First-principles data

reduced-density amorphous InGaZnO4 (ρ = 5.24 g cm⁻³), In atom (bonded to 6 O; 3.37 Å from the defect) at interstitial H (charge -1; as a hydroxyl; nearest metals Zn at 2.5 Å, In at 2.7 Å, In at 2.9 Å, Zn at 3.0 Å and In at 3.4 Å); r²SCAN (remark: such values missed their lab check, which had only other elements; a learned potential made the glass; the structure isn't a minimum in HSE06; it may ionize in a larger cell; metals trap two of the electrons, and in HSE06 such forms are almost never as stable as charge +1); ¹¹⁵In nuclear quadrupole coupling constant (C_Q): 236 MHz; ηQ: 0.44